Task: estimate the SevenNet-0 (machine-learned potential) result for Pb3ZrTi2O9 (Cmmm, No. 65).
Answer: volume 13.4 Å³/atom

Q: What does GFN1-xTB (tight binding) give for VN (P63/mmc, No. 194) (under biaxial strain of +0.5% in the (0001) plane)?
A: The lowest optical phonon frequency at Γ (imaginary shown as negative) is 189.2 cm⁻¹.

Task: estimate the PET-MAD-S 1.6 (machine-learned potential) result for GaAlNP (Pmm2, No. 25) (under biaxial strain of -0.5% in the (001) plane).
Answer: volume 15.0 Å³/atom

Task: estimate the r2SCAN result for Sn2Pb3Si3 (P3m1, No. 156).
Answer: volume 28.8 Å³/atom

Q: What does PBE give for IrAl2 (P4/mmm, No. 123) (under biaxial strain of +3% in the (001) plane)?
A: The out-of-plane strain normal to (001) is -1.067 %.

Task: estimate the r2SCAN result for Mn4Co4CN (P4/mmm) (at 1.5 GPa) (remark: doubtful).
Answer: volume 11.3 Å³/atom

Task: estimate the PBEsol result for ordered Mg0.4Zn0.6O (R3m, No. 160) (ε_biax = -3% in the (10-10) plane, all other strains zero).
Answer: elastic strain energy 22.25 meV/atom and direction-averaged in-plane stress σip (positive for tension) -10.26 GPa

In the lab, unstrained CaTiO3 (orthorhombic perovskite, Pnma) shows a smallest direct gap of 3.5 eV (Gamma-Gamma, approximate).
Task: estimate the r2SCAN0 result for perovskite CaTiO3 (Pnma, No. 62) (+1% strain along [001], no Poisson relaxation).
Answer: computed minimum direct band gap 4.913 eV

Q: What does PBE+U give for V2GeO5 (Cmc21, No. 36)?
A: The cell parameter a is 14.34 Å, the b-axis lattice constant is 4.988 Å and the lattice parameter c is 5.038 Å.

Task: estimate the PBE result for Fe3Co2Mn (Cmmm, No. 65).
Answer: E_f 0.01 eV per atom

Task: estimate the PBE+D3(BJ) result for SbOF (Pna21, No. 33).
Answer: computed minimum direct band gap 3.684 eV

Q: What does PBEsol give for Hf2NbCN2 (I4mm, No. 107) (in the unit cell of Hf2ZrCN2)?
A: The DOS within ~0.2 eV of EF is 0.305 states/eV per atom, the unscreened plasma energy averaged over polarisation directions is 6.510 eV, the free-carrier plasma energy in the ab plane is 7.576 eV, the free-carrier plasma energy in the c direction is 3.517 eV, the bulk resistivity × MFP, directional mean is 9.183 10⁻¹⁶ Ω m² and the ab-plane ρ × λ is 7.028 10⁻¹⁶ Ω m².